## La3MnGaS7 [P6_3], neutral missing lanthanum atom, 24-atom cell
DFT (PBEsol) results
remark: not the ground state
cell spin magnetic moment: 5 μB
highest spin magnetic moment among all atomic sites: 2.386 μB

## Ba2CuSi2O7 [P-421m], Sb substituting for Si, 1 in 8
PBEsol+U+D3(BJ) results
cell spin magnetic moment: 3 μB
highest spin magnetic moment among all atomic sites: 0.655 μB

## K3OBr [P4/mbm], neutral missing bromine atom, 30-atom cell
DFT (LDA) results
remark: doubtful: the moment doesn't fit the electron count, so bands are partly filled on this k-mesh
cell spin magnetic moment: 0.892 μB
highest spin magnetic moment among all atomic sites: 0.009 μB

## hexagonal GeSb4Te7 [P-3m1], substitutional nickel impurity at the germanium site, 1 in 4
DFT (r2SCAN) results
cell spin magnetic moment: 2 μB
highest spin magnetic moment among all atomic sites: 1.206 μB

## W2MoTe6 [P-6m2], substitutional bismuth impurity at the molybdenum site, 1 in 4
rVV10 results
remark: doubtful: the moment doesn't fit the electron count, so bands are partly filled on this k-mesh
cell spin magnetic moment: 1.262 μB
highest spin magnetic moment among all atomic sites: 0.251 μB

## L12 MnNi3 [Pm-3m], Mo substituting for Ni, 8.33% Mo
DFT (PBEsol) results
remark: doubtful
cell spin magnetic moment: 15.89 μB
highest spin magnetic moment among all atomic sites: 2.887 μB

## Sn3O4 [P2_1/c], substitutional iron impurity at the tin site (3-fold site), 1 in 12
rVV10 results
cell spin magnetic moment: 4 μB
highest spin magnetic moment among all atomic sites: 3.171 μB

## InGa7Se6S2 [P3m1], Zn substituting for In, 1 in 4
r2SCAN+rVV10 results
remark: doubtful: the moment doesn't fit the electron count, so bands are partly filled on this k-mesh
cell spin magnetic moment: 0.775 μB
highest spin magnetic moment among all atomic sites: 0.075 μB

## ordered In0.8Al0.2P0.8Sb0.2 [Cm], neutral missing indium atom (site 2 of 4), 30-atom cell
SCAN+rVV10 results
remark: doubtful: the moment doesn't fit the electron count, so bands are partly filled on this k-mesh
cell spin magnetic moment: 1.444 μB
highest spin magnetic moment among all atomic sites: 0.266 μB

## Ba3RhC3N3 [P6_3/m], substitutional boron impurity at the carbon site, 1 in 12
HLE16 results
cell spin magnetic moment: 0.999 μB
highest spin magnetic moment among all atomic sites: 0.209 μB

## wurtz-stannite Ag2CdSiS4, substitutional niobium impurity at the silver site, 1 in 8
r2SCAN+D3(BJ)-ATM results
cell spin magnetic moment: 3.926 μB
highest spin magnetic moment among all atomic sites: 1.995 μB

## BaWN3 [P1], substitutional carbon impurity at the nitrogen site (site 6 of 6), 8.33% C
DFT (PBEsol) results
remark: doubtful: the moment doesn't fit the electron count, so bands are partly filled on this k-mesh
cell spin magnetic moment: 0.667 μB
highest spin magnetic moment among all atomic sites: 0.073 μB

## ordered AlP0.2Sb0.8 [R3m], substitutional lead impurity at the aluminum site (site 1 of 5), 1 in 20
DFT (PBEsol) results
remark: doubtful: the moment doesn't fit the electron count, so bands are partly filled on this k-mesh
cell spin magnetic moment: 0.556 μB
highest spin magnetic moment among all atomic sites: 0.069 μB

## Sc2IrBiO8 [Cmmm], neutral bismuth antisite on the scandium site, 24-atom cell
BEEF-vdW results
remark: not the ground state; doubtful: the moment doesn't fit the electron count, so bands are partly filled on this k-mesh
cell spin magnetic moment: 1.675 μB
highest spin magnetic moment among all atomic sites: 0.843 μB

## ordered InP0.75Sb0.25 [P1], neutral missing phosphorus atom (site 1 of 3), 32-atom cell
DFT (r2SCAN) results
remark: doubtful: the moment doesn't fit the electron count, so bands are partly filled on this k-mesh
cell spin magnetic moment: 0.667 μB
highest spin magnetic moment among all atomic sites: 0.071 μB

## Ga2AlN3 [P3m1], substitutional carbon impurity at the nitrogen site (site 2 of 6), 16.7% C
DFT (PBEsol) results
remark: doubtful
cell spin magnetic moment: 0.210 μB
highest spin magnetic moment among all atomic sites: 0.094 μB